| Compound | Case | Theory | Remark | Result |
|---|---|---|---|---|
| a-HfO2 slab with 6.7 surface OH per nm² | reaction O-[C4H12NSi]* + Hf(NMe2)4 → O-Hf(NMe2)3* + [C4H12NSi]NMe2 (Hf(NMe2)4 = tetrakis(dimethylamido)hafnium) at a full inhibitor layer of bis(dimethylamino)dimethylsilane (bound by SiMe2(NMe2)2 + H* → SiC4H12N* + C2H7N; 1.7 per nm²), less one molecule per cell,, 1.19 nm² cell | HSE06-D3(BJ)//r2SCAN+rVV10 | not checked against measurements; one patch of a glass that a learned potential made; other bonds change too | reaction energy from the separated reactants to the adsorbed products -1.49 eV |
| reaction Ni(cyclo[CCHCHCHCH])(NO)* → Ni(NO)* + cyclo[CCHCHCHCH]* on Ni/Si-terminated NiSi(111) | - | r2SCAN+rVV10//rev-vdW-DF2 | this method puts whole depositions too far uphill | reaction energy with each species adsorbed separately 0.02 eV |
| the reaction HCO* → CO* + H* on Ru(10-15) | - | rev-vdW-DF2 | not checked against measurements | reaction energy with each species adsorbed separately -0.70 eV |
| bare molybdenum(110) | reaction HfCp2Cl2 → Hf(C5H5)2Cl* + Cl* (HfCp2Cl2 = dichlorobis(cyclopentadienyl)hafnium), 1.12 nm² cell | RPBE//r2SCAN+rVV10 | not checked against measurements | reaction energy from the separated reactants to the adsorbed products 0.15 eV |
| Cl atom transfer from adsorbed SiBr2Cl to the Si-terminated Mo5Si3(110) surface, leaving SiBr2* | - | optB88-vdW//rev-vdW-DF2 | not checked against measurements | reaction energy with each species adsorbed separately -0.88 eV |
| the reaction SiH2I* → SiHI* + H* on Ru/Si-terminated CsCl-type RuSi(110) | - | RPBE//rev-vdW-DF2 | not checked against measurements | reaction energy with each species adsorbed separately 0.17 eV |
| amorphous Si36N22C28H54 (SiCN:H, [H] = 39 at.%) | reaction Si-H + HF → Si-F + H2 of one molecule with one Si-H bond, at one 1.5 Å bond picked for a low transition state, with the attacked Si bonded to 1 H, 2 N and 1 C, and the leaving H to 1 Si | PBE0-D3(BJ) on r2SCAN+rVV10 geometries | the same calculation in r2SCAN+rVV10 missed its lab check on reaction energies; the glass is a bond-switching model | reaction energy (relative to the gas-phase molecule and pristine glass, by-product in the gas phase, negative if exothermic) -1.43 eV |
| disordered RuO2 layer on Ru(0001), with 3.8 OH per nm² (a model of ruthenium's native oxide) | reaction Ru(tmm)(CO)3 → C7H5O3Ru* + H* (by C-H scission; Ru(tmm)(CO)3 = tricarbonyl(trimethylenemethane)ruthenium), 1.57 nm² cell | rev-vdW-DF2//r2SCAN+rVV10 | not checked against measurements; its electronic state is in doubt; one patch of a glass that a learned potential made | reaction energy from the separated reactants to the adsorbed products 0.12 eV |
| reaction NbCp(CO)* → Nb(Cp)* + CO* on Si-terminated NbSi2(10-12) | - | r2SCAN+rVV10//rev-vdW-DF2 | this method puts whole depositions too far uphill; the surface itself rearranges | reaction energy with each species adsorbed separately -0.20 eV |
| conversion of adsorbed CH3OH and adsorbed fluorine into adsorbed CH3O and adsorbed HF on Ir(111) | - | optB88-vdW//rev-vdW-DF2 | not checked against measurements | reaction energy with each species adsorbed separately 0.28 eV |
| the reaction Al(acac)I* → Al(acac)* + I* on Al/Ni-terminated NiAl(110) | acac: acetylacetonate | optB88-vdW//rev-vdW-DF2 | this method puts whole depositions too far uphill | reaction energy with each species adsorbed separately 0.21 eV |
| elementary step Ru(CH3CH(CH2)CH3)Cl(CO)3* → Ru(CH3C(CH2)CH3)Cl(CO)3* + H* over RuAl(100) with Al termination | - | RPBE//rev-vdW-DF2 | this method puts whole depositions too far uphill | reaction energy with each species adsorbed separately 0.40 eV |
| decomposition of Ti(N(CH3)2)4* to Ti(N(CH3)2)3* and N(CH3)2* on the aluminum-terminated (110) surface of Al3Ti | - | r2SCAN+rVV10//rev-vdW-DF2 | this method puts whole depositions too far uphill | reaction energy with each species adsorbed separately -1.43 eV |
| the reaction W(CH3NCH2)* → W* + CH3NCH2* on W(110) | - | rev-vdW-DF2 | this method puts whole depositions too far uphill | reaction energy with each species adsorbed separately -0.31 eV |
| dissociation of adsorbed ZnCl into adsorbed Zn and Cl on Cu(111) | - | r2SCAN+rVV10//rev-vdW-DF2 | this method puts whole depositions too far uphill | reaction energy with each species adsorbed separately 0.11 eV |
| splitting of CCHCHCC* into CHCC* + CHC* on the mixed aluminum/cobalt-terminated CoAl(110) surface | - | RPBE//rev-vdW-DF2 | not checked against measurements | reaction energy with each species adsorbed separately 1.35 eV |
| β-Si3N4(0001) surface with OH and NH densities of 6.0 and 6.0 nm⁻², respectively | reaction O-H* + Ru(PhEt)(Et-chd) → O-Ru(PhEt)(Et-chd·H)* (Ru(PhEt)(Et-chd) = (1-ethyl-1,4-cyclohexadiene)(ethylbenzene)ruthenium), 1.50 nm² cell | ωB97M-V//r2SCAN+rVV10 | not checked against measurements; the slab has a lower form | reaction energy from the separated reactants to the adsorbed products -0.48 eV |
| Si0.5Ge0.5(100)-(2×1) with one F per dimer atom | etch step F(g) → F (on the site's own Si), with the surface's Si-Si parted (the first reaction of F• near the Si-Ge back bond of (*Ge)(*Si)SiF2; once the site has reacted with 1 F2), at a site where one Si atom starts bonded to F at 1.59, F at 1.59, Si at 2.34, Ge at 2.38 Å, 1.22 nm² cell | HSE06-D3(BJ)//r2SCAN+rVV10 with a CCSD(T) cluster correction | not checked against measurements; one random arrangement of the alloy | reaction energy relative to the separated reactants -3.94 eV |
| the reaction CH* → C* + H* on Si-terminated HfSi(210) (axes b < c < a) | - | rev-vdW-DF2 | not checked against measurements; the surface itself rearranges | reaction energy with each species adsorbed separately 0.98 eV |
| amorphous MoO3 with an OH density of 4.1 nm⁻², as a model of native Mo oxide | reaction O-H* + Hf(NO3)4 → O-Hf(NO3)3* + HNO3, 1.46 nm² cell | r2SCAN+rVV10 | not checked against measurements; a structure isn't fully relaxed; one patch of a glass that a learned potential made | energy of the separated products relative to the separated reactants -0.55 eV |
| Si(100)-(2×1), with one H on each dimer atom, carrying the product of MoO2Br2 → MoOBr2(H)* + O* (with what it took from the surface in brackets) | reaction MoHOBr2* + H2 → MoH2Br2(OH)*, 1.18 nm² cell | optB88-vdW//r2SCAN+rVV10 | not checked against measurements | reaction energy from the separated reactants to the adsorbed products 0.65 eV |
| amorphous SiO2 with 4.1 OH per nm² | reaction Ru(tmm)(CO)3 → Ru(tmm)(CO)2* + CO (Ru(tmm)(CO)3 = tricarbonyl(trimethylenemethane)ruthenium) at a full inhibitor layer of CF3COOH (bound by CF3COOH + OH* → C2O2F3* + H2O; 3.4 per nm²), 1.45 nm² cell | ωB97M-V//r2SCAN+rVV10 | not checked against measurements; one patch of a glass that a learned potential made; the slab has a lower form | reaction energy from the separated reactants to the adsorbed products 1.07 eV |
| (111) surface of germanium with one Cl atop every top-layer Ge atom | etch step (*Ge)2GeCl2 + HCl(g) → (*Ge)GeCl3 + *GeH (HCl breaking the Ge-Ge back bond; once the site has reacted with 1 HCl), 1.25 nm² cell | r2SCAN+rVV10 | not checked against measurements; includes the strain of a crowded layer; other bonds change too; the product isn't quite the equation's | reaction energy relative to the separated reactants -0.02 eV |
| loss of one H atom from adsorbed CH3C(CH)CH2 to the Al/Ir-terminated IrAl(110) surface, leaving CH3C(CH)CH* and H* | - | rev-vdW-DF2 | not checked against measurements | reaction energy with each species adsorbed separately -0.27 eV |